Calculated properties

When HfZrTa4Nb4 (space group P4/m, tetragonal) is calculated with r²SCAN, the volume is 19 A^3/atom.
When Ga8Te7Se5 (space group P1, triclinic) is calculated with r2SCAN+rVV10, the volume is 28 A^3/atom.
When CaInGaO4 (space group Pnma) is calculated with HSE06, the volume is 11 A^3/atom.
We ran r2SCAN+rVV10 on SnGe4Se5 (space group Pnma, orthorhombic) and found that its volume is 24 A^3/atom.